Calculated properties

Compound; Theory; Remark; per-path rate constant for adatom hopping on the terrace at 25 °C [s⁻¹]; per-path rate constant for adatom hopping on the terrace at 100 °C [s⁻¹]; per-path rate constant for adatom hopping on the terrace at 250 °C [s⁻¹]; per-path rate constant for adatom hopping on the terrace at 400 °C [s⁻¹]
isolated Ir adatom at the B-type step (triangular microfacet) on Pd(111); transition-state theory on PBEsol; "the same calculation in r2SCAN+rVV10 missed its lab check on barriers; the adatom is metastable, as it's lower once it enters or rearranges the surface; only a scale, as the barrier is under 3 kT"; 1.1e+11; 2e+11; 4e+11; 5.8e+11